Calculated properties

hexagonal In₃VNi₂Se₆ (P6̄2m, #189)
functional: r2SCAN meta-GGA
density of states within about 0.4 eV of the Fermi level: 0.708 states/eV per atom
highest zone-centre vibration of the computed cell: 305.1 cm⁻¹

cubic MgMo₂O₄ (Fd3̄m, #227), external pressure of 9 GPa
functional: WC
density of states within about 0.4 eV of the Fermi level: 0.446 states/eV per atom

Ti6C3N2 (C2/m)
functional: WC
density of states within about 0.4 eV of the Fermi level: 0.354 states/eV per atom

tetragonal FeCoS₂ (P4̄m2, #115)
functional: vdW-DF-cx
density of states within about 0.4 eV of the Fermi level: 0.563 states/eV per atom
highest zone-centre vibration of the computed cell: 421.4 cm⁻¹

Ca10CuAg (I4/mmm), -1.2% biaxial strain in the (110) plane
functional: HSE06 hybrid DFT
density of states within about 0.4 eV of the Fermi level: 0.806 states/eV per atom
energy relative to the unstrained cell: 1.598 meV/atom
mean in-plane stress, positive in tension: -0.535 GPa

trigonal CGe₃Si₈ (P3m1, #156)
functional: r2SCAN meta-GGA
density of states within about 0.4 eV of the Fermi level: 0.051 states/eV per atom

rhombohedral In₂Al₅N₄As₃ (R3m, #160)
functional: r2SCAN+SOC
density of states within about 0.4 eV of the Fermi level: 0.189 states/eV per atom

orthorhombic La₄Pt₂Cu₅Ag (Fmm2, #42)
functional: BEEF-vdW
density of states within about 0.4 eV of the Fermi level: 0.682 states/eV per atom

cubic Nb₃Ir (Pm3̄n, #223)
functional: WC
density of states within about 0.4 eV of the Fermi level: 0.768 states/eV per atom

YSc3As3S (Amm2)
functional: DFT-LDA
density of states within about 0.4 eV of the Fermi level: 0.266 states/eV per atom

Hf6Nb2MoIn3 (Cmmm)
functional: DFT (PBEsol)
density of states within about 0.4 eV of the Fermi level: 0.808 states/eV per atom
shear modulus (Hill average): 56.32 GPa
Young's modulus (Hill average): 146.7 GPa
Poisson's ratio (Hill average): 0.302
longitudinal speed of sound in a polycrystal: 4.111 km/s
transverse speed of sound in a polycrystal: 2.189 km/s

PtPdCoNi3 (R3m)
functional: DFT (PBEsol)
density of states within about 0.4 eV of the Fermi level: 1.499 states/eV per atom
spin polarisation near the Fermi level: -64.64 %
shear modulus (Hill average): 87.28 GPa
Young's modulus (Hill average): 232.3 GPa
highest zone-centre vibration of the computed cell: 408.5 cm⁻¹
largest spin moment on one atom: 1.916 μB

triclinic Pd₂CuZn (P1̄, #2)
functional: r2SCAN+SOC
density of states within about 0.4 eV of the Fermi level: 0.411 states/eV per atom

rhombohedral Ta₂V₃Al (R3̄m, #166)
functional: DFT (PBEsol)
density of states within about 0.4 eV of the Fermi level: 1.047 states/eV per atom
highest zone-centre vibration of the computed cell: 467.4 cm⁻¹

Ba2GeTe5 (Cm)
functional: optB88-vdW
density of states within about 0.4 eV of the Fermi level: 0.158 states/eV per atom

tetragonal LaAgMg₅ (P4/mmm, #123)
functional: DFT (PBEsol)
density of states within about 0.4 eV of the Fermi level: 0.743 states/eV per atom
shear modulus (Hill average): 16.55 GPa
Young's modulus (Hill average): 43.73 GPa
elastic constant C11: 54.27 GPa
elastic constant C12: 35.39 GPa
elastic constant C13: 31.74 GPa

TiTeSe2S2 (P-1)
functional: DFT-LDA
density of states within about 0.4 eV of the Fermi level: 0.318 states/eV per atom

rhombohedral Y₆BiO₁₂ (R3̄, #148)
functional: SG4
density of states within about 0.4 eV of the Fermi level: 0.581 states/eV per atom

tetragonal ordered Ti₂Sn₀.₅Ge₀.₅AsTe₂ (I4̄2m, #121), external pressure of 3 GPa
functional: r2SCAN+D3(BJ)
density of states within about 0.4 eV of the Fermi level: 0.469 states/eV per atom

tetragonal Ga₇PBi₆ (I4̄m2, #119)
functional: r2SCAN+SOC
density of states within about 0.4 eV of the Fermi level: 0.111 states/eV per atom

NiAs-type platinum monobismuthide
functional: DFT (PBEsol)
density of states within about 0.4 eV of the Fermi level: 0.488 states/eV per atom
highest zone-centre vibration of the computed cell: 127.0 cm⁻¹

monoclinic V₂Pd₈NiRu (C2/m, #12)
functional: WC
density of states within about 0.4 eV of the Fermi level: 1.114 states/eV per atom

Nb2VAu9 (P-3m1)
functional: HSEsol
density of states within about 0.4 eV of the Fermi level: 0.481 states/eV per atom
spin polarisation near the Fermi level: 1.25 %
largest spin moment on one atom: 2.773 μB

A15 Nb₃Pt
functional: WC
density of states within about 0.4 eV of the Fermi level: 1.112 states/eV per atom